DFT results

Formula; Space group; System; Theory; Remark; Result
O interstitial in amorphous InGaZnO4; -; at a site where it rests at charge 0 as a peroxide ion, with O bonded to In at 2.24 Å, In at 2.25 Å, In at 2.30 Å, and O bonded to Ga at 2.09 Å, Ga at 2.32 Å; DFT-HSE06; "a learned potential made the glass; not checked against measurements, and a related check on crystals missed; one site in one model"; trap level Et − Ev (2−/0) 1.30 eV
3C-SiC; No. 216; defect pair of the carbon vacancy and the carbon vacancy, in its lowest form at each charge; DD-r2SCAN; not checked against measurements; "trap level Et − Ev (1+/2+) 1.48 eV; pressure coefficient of the (+2/+1) transition level relative to the valence band maximum -4 meV/GPa; pressure dependence of the (+2/+1) level depth below EC, d(EC − ET)/dP 2 meV/GPa"
low quartz (SiO2); -; aluminum on the silicon site, net spin 1 μB at charge 0 and 0 μB at charge -1; HISS; this method missed its lab check; "trap level Et − Ev (1−/0) 1.91 eV; trap depth Ec − Et (1−/0) 7.06 eV"
MgAl2O4 spinel; Fd-3m; Cu on Mg's site; G0W0@r2SCAN + r2SCAN relaxation energies; "less sure for a partly filled d or f shell; the host's gap may be too narrow; not converged with the cell's size; not checked against measurements"; trap level Et − Ev (1−/0) 5.46 eV
monoclinic ZrO2; No. 14; rhenium on the zirconium site, net spin 2 μB at charge +1 and 3 μB at charge 0; DD-r2SCAN; -; "trap level Et − Ev (0/1+) 3.22 eV; trap depth Ec − Et (0/1+) 2.79 eV"
monoclinic As2Se3; -; hydrogen on the selenium site, on the 4e site with 2 As neighbours at a mean 2.41 Å; DFT-HSE06; "a charge may not be stable; this method missed its lab check"; "trap level Et − Ev (0/1+) 0.94 eV; trap depth Ec − Et (0/1+) 1.12 eV; trap level Et − Ev (1−/0) 1.13 eV; trap depth Ec − Et (1−/0) 0.93 eV"
hexagonal CdS; -; interstitial oxygen; r2SCAN+rVV10 with HSE06 band edges; a lower state may be missing; "trap level Et − Ev (0/1+) 0.56 eV; trap depth Ec − Et (0/1+) 1.66 eV"
B-Ta2O5; C2/c; C on Ta's site; DD-RSH-CAM; this method missed its lab check; "trap level Et − Ev (2+/3+) 1.52 eV; trap depth Ec − Et (2+/3+) 4.14 eV"
tungstenite (WS2); No. 194; hafnium on the tungsten site; r2SCAN+rVV10 with HSE06 band edges; "spin-orbit coupling matters here, and is left out; less sure for a partly filled d or f shell"; "trap level Et − Ev (1−/0) 0.35 eV; trap depth Ec − Et (1−/0) 1.23 eV; trap level Et − Ev (2−/1−) 0.82 eV; trap depth Ec − Et (2−/1−) 0.76 eV"
substitutional Mo on the Te site in freestanding 2H-MoTe2 monolayer; -; -; DFT-HSE06; "the defect holds the carrier little better than the perfect sheet does; such values missed their lab check"; "trap level Et − Ev (2−/1−) 1.82 eV; trap depth Ec − Et (2−/1−) -0.25 eV; vacuum-referenced (-1/-2) charge transition level -3.40 eV"
zinc-blende AlAs; -; potassium on the aluminum site; DD-RSH-CAM; not converged with the cell's size; "trap level Et − Ev (1−/0) 0.98 eV; trap depth Ec − Et (1−/0) 1.26 eV; trap level Et − Ev (2−/1−) 1.67 eV; trap depth Ec − Et (2−/1−) 0.56 eV"
wurtzite GaN; -; nickel on the gallium site, in its lowest form at each charge; DFT-HSE06; not checked against measurements; "trap level Et − Ev (1−/0) 1.69 eV; pressure coefficient of the (0/-1) transition level relative to the valence band maximum 15 meV/GPa; pressure dependence of the (0/-1) level depth below EC, d(EC − ET)/dP 23 meV/GPa"
3R-MoS2; No. 160; interstitial ruthenium; DD-RSH-CAM; "a lower state may be missing; less sure for a partly filled d or f shell; a charge may not be stable; this method missed its lab check"; "trap level Et − Ev (1+/2+) 0.45 eV; trap depth Ec − Et (1+/2+) 0.93 eV; trap level Et − Ev (0/1+) 0.63 eV; trap depth Ec − Et (0/1+) 0.75 eV; trap level Et − Ev (1−/0) 1.16 eV; trap depth Ec − Et (1−/0) 0.22 eV"
interstitial Hf inside the layer in free-standing monolayer 1T-HfSe2; -; -; r2SCAN+rVV10; such values missed their lab check; "trap level Et − Ev (1+/2+) 0.55 eV; trap depth Ec − Et (1+/2+) 0.40 eV; vacuum-referenced (+2/+1) charge transition level -5.34 eV"
alpha-GeTe; R3m; Bi on Ge's site; r2SCAN+rVV10 with HSE06 band edges + a hydrogenic model with r2SCAN's band mass; "spin-orbit coupling matters here, and is left out; this method missed its lab check"; "trap level Et − Ev (0/1+) 0.72 eV; trap depth Ec − Et (0/1+) 0.00 eV"
an extra Al atom in amorphous Zn2SiO4; -; mean over cells' lowest sites; PBEsol on r2SCAN geometries; "not checked against measurements; a learned potential made the glass; a charge between them is left out, as it didn't stay on the guest"; trap level Et − Ev (1+/3+) 1.82 eV